Simulation summary

Si5CGe4 [R3m], +1% strain applied along the [1-100] axis by rev-vdW-DF2 → density of states within about 0.2 eV of the Fermi energy 0.049 states/eV per atom
FeCo4Ni [P3m1], +1% biaxial strain in the (0001) plane by DFT-r2SCAN → density of states within about 0.2 eV of the Fermi energy 0.662 states/eV per atom, spin polarisation in the vicinity of the Fermi level -61.62 %, maximum site-projected spin moment 2.728 Bohr magnetons
TaNbCN [R3m] by DFT-PBE → density of states within about 0.2 eV of the Fermi energy 0.297 states/eV per atom, average Fermi velocity 7.657 10⁵ m/s
hcp Ag [P63/mmc] by rVV10 → density of states within about 0.2 eV of the Fermi energy 0.294 states/eV per atom, average Fermi velocity 13.19 10⁵ m/s
HfVN2 [P-6m2], +2.4% (0001) biaxial strain, out-of-plane dimension fixed by DFT-PBEsol → density of states within about 0.2 eV of the Fermi energy 0.535 states/eV per atom, average Fermi velocity 3.073 10⁵ m/s, energy relative to the unstrained structure 23.06 meV atom⁻¹, ⟨σ∥⟩ (tension positive) 14.82 GPa
LaIr5 [P6/mmm] by DFT-PBEsol → density of states within about 0.2 eV of the Fermi energy 1.318 states/eV per atom
NaKCoF4 [I4mm] by vdW-DF → density of states within about 0.2 eV of the Fermi energy 0.720 states/eV per atom, spin polarisation in the vicinity of the Fermi level -99.76 %, maximum site-projected spin moment 2.669 Bohr magnetons
K2NiF4-type Sr2MoO4, applied [001]–[100] shear of +6.75% by SCAN → density of states within about 0.2 eV of the Fermi energy 0.330 states/eV per atom
Ge3Sn2C3 [P3m1] by DFT (LDA) → density of states within about 0.2 eV of the Fermi energy 0.314 states/eV per atom
hexagonal NiSe [P63/mmc] by DFT-r2SCAN → density of states within about 0.2 eV of the Fermi energy 0.613 states/eV per atom, average Fermi velocity 4.333 10⁵ m/s
InAl3N3As [P3m1], in the InGa3N3As lattice by DFT (LDA) (remark: doubtful: the k-mesh, or the interpolation on it, may be too coarse) → density of states within about 0.2 eV of the Fermi energy 0.128 states/eV per atom
MoReS4 [P-6m2] by vdW-DF → density of states within about 0.2 eV of the Fermi energy 0.631 states/eV per atom
cubic perovskite calcium ruthenium trioxide by rSCAN (remark: doubtful: the run may have ended in a false, metastable or unconverged electronic or spin state) → density of states within about 0.2 eV of the Fermi energy 0.982 states/eV per atom, maximum site-projected spin moment 0.000 Bohr magnetons
vanadium(V) oxide (V2O5) [Cmmm], in the Ta2O5 lattice by DFT-PBEsol → density of states within about 0.2 eV of the Fermi energy 0.361 states/eV per atom
PtNiSi [F-43m] by revPBE → density of states within about 0.2 eV of the Fermi energy 0.649 states/eV per atom, average Fermi velocity 6.349 10⁵ m/s
NbPtTe4 [P2/m] by PBE+D3(BJ) → density of states within about 0.2 eV of the Fermi energy 0.643 states/eV per atom
KAu2BN2 [I4/mmm] by PBE+D3 → density of states within about 0.2 eV of the Fermi energy 0.364 states/eV per atom
siderite (ferrous carbonate) [R-3c] by LAK → density of states within about 0.2 eV of the Fermi energy 0.814 states/eV per atom, spin polarisation in the vicinity of the Fermi level -100 %, maximum site-projected spin moment 3.689 Bohr magnetons [measured: ordered moment 5 μB (calcite type, for Fe, neutron diffraction)]
beta′-AgZn [Pm-3m], (001) biaxial strain, ε = -1% by DFT-r2SCAN → density of states within about 0.2 eV of the Fermi energy 0.233 states/eV per atom, average Fermi velocity 14.75 10⁵ m/s, energy relative to the unstrained structure 1.251 meV atom⁻¹, ⟨σ∥⟩ (tension positive) -1.123 GPa
MoCu [P4/nmm] by WC → density of states within about 0.2 eV of the Fermi energy 0.572 states/eV per atom, average Fermi velocity 4.053 10⁵ m/s
CSi5 [I-4m2], applied [100]–[001] shear of +1.5% by DFT-PBEsol → density of states within about 0.2 eV of the Fermi energy 0.066 states/eV per atom, energy relative to the unstrained structure 0.984 meV atom⁻¹, tangential stress 1.290 GPa
Ge3C [P3m1] by DFT (LDA) → density of states within about 0.2 eV of the Fermi energy 0.121 states/eV per atom
RuCu [Pm-3m] by DFT-PBE → density of states within about 0.2 eV of the Fermi energy 1.190 states/eV per atom, average Fermi velocity 3.914 10⁵ m/s
Sn2HfTe4Se2, sheet, on the lattice of Sn2GeTe4Se2 by rSCAN → density of states within about 0.2 eV of the Fermi energy 0.270 states/eV per atom